Computed values

cesium sodium fluoride CsNa2F3 (space group Immm, #71) by DFT-LDA → conduction-band effective mass 0.57 m_e
ordered AgCl0.5I0.5 (space group I-42d, #122) by r²SCAN → conduction-band effective mass 0.25 m_e
Mg2BrI3 (space group Pm) by r²SCAN+D3(BJ) → conduction-band effective mass 0.56 m_e
magnesium lead bromide MgPbBr4 (space group P2/m, #10) by DFT-LDA → conduction-band effective mass 0.52 m_e
SrAs2Se4 (space group P1) by GGA-PBEsol → conduction-band effective mass 0.27 m_e
molybdenum(IV) telluride (space group P-6m2, #187), nanosheet, 1 ML by r²SCAN+rVV10 → conduction-band effective mass 0.52 m_e
Nb4Co3IrPb4 (space group P-43m) by HSE → conduction-band effective mass 0.69 m_e
Zn4SSe2Te (space group R3m) by GGA-PBEsol → conduction-band effective mass 0.09 m_e
GeHfO3 (space group R3m, #160) by rev-vdW-DF2 → conduction-band effective mass 0.68 m_e
K4Si2AsP3 (space group Cm, #8) by PBEsol+D3(BJ) → conduction-band effective mass 0.74 m_e
beryllium mercury lead sulfide BeHg2PbS4 (space group P-42m, #111) by rMGGAC → conduction-band effective mass 0.31 m_e
diyttrium triselenide (space group R-3c, #167) by r²SCAN → conduction-band effective mass 0.88 m_e
Hf4PdPtNi2Si4 (space group Pm, #6) by HSE → conduction-band effective mass 0.66 m_e
Bi4STe4Se (space group Cm, #8) by PBEsol+D3(BJ) → conduction-band effective mass 0.12 m_e
Rb2GeClIBr2 (space group Immm, #71) by GGA-PBEsol → conduction-band effective mass 0.11 m_e
Cs4Sb2O5 (space group Cm, #8) by SCAN+rVV10 → conduction-band effective mass 1.04 m_e
MgAl2Se2Te2 (space group C2, #5) by DFT-LDA → conduction-band effective mass 0.32 m_e
InAl5Sb2As4 (space group Pm) by TPSS → conduction-band effective mass 0.14 m_e
silver lead iodide AgPbI3 (space group Cmc21, #36), nanosheet, 1 ML by DFT-LDA → conduction-band effective mass 0.40 m_e
Mg2Cd2S3Se (space group Cm, #8) by DFT-LDA → conduction-band effective mass 0.16 m_e
BaMgS2 (space group Pmmn) by r²SCAN → conduction-band effective mass 0.49 m_e
CaSb2O4 (space group C2/m, #12), nanosheet, 1 ML by HSE06+D3(BJ) (remark: doubtful) → conduction-band effective mass 0.46 m_e
KBiSSe (space group R3m) by r²SCAN+rVV10 → conduction-band effective mass 0.23 m_e
BiSbSe3 (space group Pmn21, #31), nanosheet, 1 ML by HSE06+D3(BJ) → conduction-band effective mass 0.15 m_e
NaAgZnSnS4 (space group I-4, #82) by GGA-PBEsol → conduction-band effective mass 0.18 m_e
C3NH5Br (space group P-1), sheet, 1 layer by r²SCAN+rVV10 (remark: doubtful) → conduction-band effective mass 2.26 m_e
thallium zirconium bromide Tl2ZrBr6 (space group R-3, #148) by rev-vdW-DF2 → conduction-band effective mass 1.55 m_e
Ba4Mg4Bi2SbAsH4 (space group Pm) by GGA-PBEsol (remark: doubtful) → conduction-band effective mass 0.32 m_e
cesium silver sulfide CsAgS3 (space group C2/c, #15) by SCAN+rVV10 → conduction-band effective mass 0.50 m_e
K2TeBr4I2 (space group C2/m, #12) by r²SCAN → conduction-band effective mass 0.61 m_e
Li4CuNBr2 (space group Immm, #71) by GGA-PBEsol (remark: doubtful) → conduction-band effective mass 0.39 m_e
Ir4P5N3 (space group P1) by AM05 (remark: doubtful: the gap is so narrow that the bands may be inverted) → conduction-band effective mass 1.47 m_e